compound; symmetry; method; λep
DyIr₃B₂; P6/mmm; linear response in r²SCAN; 1.00
AuZnGe; F4̄3m; linear response in PBEsol; 0.59
YC2; C2/m; linear response in r²SCAN; 0.18
Nb₂CSe₂; P3̄m1; linear response in r²SCAN; 0.38
TaV₂Os; Fm3̄m; linear response in PBEsol; 0.20
CuAu₃; Pm3̄m; linear response in PBEsol; 0.18
Mg3ZrN; P3m1; linear response in r²SCAN; 0.21
Li₂PdAl; F4̄3m; linear response in PBEsol; 0.36
YRu₂Si₂; I4/mmm; linear response in r²SCAN; 0.29
MoTcRh2; I-4m2; linear response in PBEsol; 0.81
RhBe₆; P6̄m2; linear response in r²SCAN; 0.35
L12 NbRu₃; -; linear response in PBEsol; 0.75
RbK₇ZnSn; P3m1; linear response in PBEsol; 0.14
ordered Na₀.₂Li₀.₈; R3̄m; linear response in PBEsol; 0.31
CuAl2-type AgIn₂; -; linear response in PBEsol; 0.61
Na3Ba5Pt; I4mm; linear response in PBEsol; 0.16
Hf₃Ir₃GeSi₂; P6̄2m; linear response in r²SCAN; 0.62
LuRu2Si2; I4/mmm; linear response in PBEsol; 0.31
Zr3CdAl; Cmmm; linear response in PBEsol; 0.55
La3Lu; I4/mmm; linear response in PBEsol; 1.33
SrRu₂Sb₂; I4/mmm; linear response in PBEsol; 0.21
SrAl₂Si₂; I4/mmm; linear response in r²SCAN; 0.25
SrGa2Si; Cmcm; linear response in PBEsol; 0.40
LaRhSi; P2₁3; linear response in PBEsol; 0.35
La₃AcTe₂; I4mm; linear response in PBEsol; 0.75
ThBiPo; P4/nmm; linear response in PBEsol; 0.28
Pt2ZrAl; P63/mmc; linear response in PBEsol; 0.39
LiCaLaIr₃; R3m; linear response in PBEsol; 0.75
ScRhH₂; P4/mmm; linear response in PBEsol; 0.50
rock-salt CdTe; Fm-3m; linear response in PBEsol; 1.25
La2YbTh; P4/mmm; linear response in PBEsol; 0.86
LaIr₃B₂; P6/mmm; linear response in PBEsol; 0.71